{"compound": "SiO2(101) (α-cristobalite, 4.9 surface Cl/nm²)", "system": "reaction RuO4 → RuO4 (which only trades O with the surface, and is left with no bond to it), lateral cell area: 1.63 nm²", "method": "r2SCAN+rVV10", "net Bader charge of the reacting Si atom at the TS [e]": 3.33, "net Bader charge of the reacting Ru atom at the TS [e]": 2.47}
{"compound": "β-Si3N4(0001) functionalized with Si-H (6.0 nm⁻²) and NH (6.0 nm⁻²)", "system": "reaction Si-H* + HfCp(NMe2)3 → Si-Hf(C5H5)(NMe2)2* + HNMe2 (HfCp(NMe2)3 = (cyclopentadienyl)tris(dimethylamido)hafnium), lateral cell area: 1.50 nm²", "method": "r2SCAN+rVV10", "net Bader charge of the reacting Si atom at the TS [e]": 1.88, "net Bader charge of the reacting H atom at the TS [e]": 0.36, "net Bader charge of the reacting Hf atom at the TS [e]": 2.33, "net Bader charge of the reacting N atom at the TS [e]": -1.21}